First-principles data

[DFT-LDA] MoVAs2 (P-3m1): DOS within ~0.2 eV of EF = 0.601 states/eV per atom, average Fermi velocity = 3.136 10⁵ m/s
[DFT (PBEsol)] MnCaSi(100) surface (P4/nmm), 3.9 Å slab: mean nearest-neighbour distance = 2.531 Å, film thickness t from the outermost nuclear positions = 2.300 Å, minimum interatomic distance = 2.360 Å
[PBE+D3(BJ)] NbWSe4 (Cm), sheet, 1 layer: mean nearest-neighbour distance = 2.551 Å, vertical distance between the top and bottom atoms = 3.434 Å, unit-cell parameter a = 3.367 Å, cell length b = 5.827 Å
[AM05] SnHfGe3SiN8 (Pm): alloy formation enthalpy from the Pm parent compounds Sn2Ge3SiN8 and Hf2Ge3SiN8 = 1.298 meV atom⁻¹
[PET-OMat-S (machine-learned potential)] 2H-SiC (P63mc): modulus of rigidity (Hill average) = 186.7 GPa, E_Hill = 431.5 GPa, mixing enthalpy (reference states: Si and C, both in space group P63/mmc) = -281.7 meV atom⁻¹, νH = 0.156, longitudinal sound velocity vl (polycrystalline) = 12.02 km/s, transverse sound velocity vt of the polycrystalline aggregate = 7.675 km/s; vs observed: SiC (phase not stated): shear modulus = 181 GPa (ceramic, 99.99% pure), Young's modulus = 450 GPa (approximate), Poisson's ratio = 0.19 (ceramic, sintered), longitudinal speed of sound = 12200 m/s, or 12.2 km/s (ceramic, density 3.1 g/cm3, acoustic microscopy pulse echo), transverse speed of sound = 7.6 km/s (macroscopically isotropic)
[DFT (PBEsol)] Al3Cu3Ru4 (C2/m): cell volume per atom = 12.8 Å³ per atom
[PBE+D3(BJ)] Ga2SeS (P3m1): theoretical widest band gap in the vicinity of the Fermi level = 1.122 eV, theoretical HOMO-LUMO gap = 1.122 eV
[PBE+D3(BJ)] SnCdS2 (R3m), isolated sheet, 3-layer slab: mean nearest-neighbour distance = 2.549 Å, vertical distance between the top and bottom atoms = 19.94 Å, mean interlayer distance = 7.549 Å
[PBE0] Li3Cl2Br (P3m1), Se-for-Br substitution (Se(Br)) (site 1 of 2), Se doping level: 12.5% (remark: doubtful): total magnetic moment per cell = 1 μB
[DFT (PBEsol)] Cu3Pt(100) surface (P2/m), 4.2 Å slab: work function Φ = 5.19 eV
[MACE-MPA-0 (machine-learned potential)] In4P2AsSb (R3m), Mg-for-In substitution (Mg(In)) (next to 3 P and 1 Sb), sublattice concentration 1/16: substitution energy = -0.72 eV
[r2SCAN meta-GGA] Sn2SSe (Pmc21), isolated sheet, 3-layer slab: theoretical band gap = 0.99 eV
[DFT (PBEsol)] HfCoNiSi2 (P4/nmm), (100) surface, 3.7 Å film: DOS within ~0.2 eV of EF = 0.739 states/eV per atom
[PW91] GaAlP2 (P3m1), neutral P vacancy (site 6 of 6), 36-atom cell (remark: doubtful): total magnetic moment per cell = 0.250 μB, maximum site-projected spin moment = 0.024 μB
[r2SCAN+D4] aluminum monoselenide (C2/m): hole effective mass mh* harmonically averaged over directions = 0.479 m₀
[LDA (VWN)] Al2CoRu(110) surface (P4/mmm), 4.1 Å slab (remark: doubtful: it includes the strain energy of another functional's geometry): surface formation energy = 2.71 J/m2
[DFT (PBEsol)] Hf2GeSiO8 (I-4): formation enthalpy = -3.00 eV atom⁻¹
[DFT (PBEsol)] rhombohedral perovskite AlBiO3, neutral Al vacancy defect (Vac(Al)), supercell of 40 atoms (remark: doubtful): total magnetic moment per cell = 0.404 μB, maximum site-projected spin moment = 0.021 μB
[DFT (PBE)] AgYF4 (R-3m), neutral F vacancy defect (Vac(F)) (1-fold site), supercell of 24 atoms: average outward relaxation of the first-neighbor shell around the defect = 0.352 Å, displacement d_max of the most displaced host atom = 0.970 Å
[DFT (PBE)] AgLi2 (R3m): DOS within ~0.2 eV of EF = 0.367 states/eV per atom, average Fermi velocity = 8.776 10⁵ m/s, modulus of rigidity (Hill average) = 9.73 GPa, E_Hill = 26.41 GPa, C11 = 50.59 GPa, C12 = 33.12 GPa
[DFT (PBE)] VTi2Zr2N5 (Immm) (remark: not the ground state): cell volume per atom = 10.6 Å³ per atom
[DFT (PBEsol)] Al3PAs2 (I-4m2), (100) surface, 5.9 Å film: theoretical direct gap Eg,dir = 0.436 eV
[DFT (PBEsol)] Ti2ZrN3(10-10) surface (P-3m1), 8.0 Å slab: work function Φ = 4.04 eV
[DFT (PBE)] Ni3PtCo3Fe (P-4m2): DOS within ~0.4 eV of EF = 1.125 states/eV per atom, spin polarization near EF = -49.75 %, maximum site-projected spin moment = 2.628 μB
[r2SCAN meta-GGA] GaInSb2(11-20) surface (P3m1), 11.1 Å slab (remark: doubtful: it includes the strain energy of another functional's geometry): surface formation energy = 0.39 J/m2
[r2SCAN+SOC] Mo3WC4(100) surface (Imm2), 7.2 Å slab (remark: doubtful): DOS within ~0.2 eV of EF = 0.359 states/eV per atom
[PET-MAD-S 1.6 (machine-learned potential)] In4BaSi3 (P4/mmm), neutral In on the Si site (In(Si)) (8-fold site), 32-atom supercell, elemental reference states (remark: doubtful: it relaxed to a cell whose proportions differ from the given one's by over 8%): ΔEf = -1.07 eV
[optB86b-vdW] WVSi4(100) surface (C2/m), 15.7 Å slab: DOS within ~0.2 eV of EF = 0.578 states/eV per atom
[DFT (PBE)] ZrSeTe (P3m1), isolated sheet, 2-layer slab: DOS within ~0.2 eV of EF = 0.243 states/eV per atom
[DFT-LDA] SnSSe (I41md), Bi-for-Sn substitution (Bi(Sn)), sublattice concentration 1/8: theoretical HOMO-LUMO gap = 0.000 eV
[r2SCAN meta-GGA] In4Au(110) surface (Ccce), 5.6 Å slab: work function Φ = 4.13 eV
[DFT (PBEsol)] SiSn(001) surface (Pmma), H-terminated 12.1 Å slab: surface formation energy with respect to the bulk and H2 molecules = 0.821 J/m2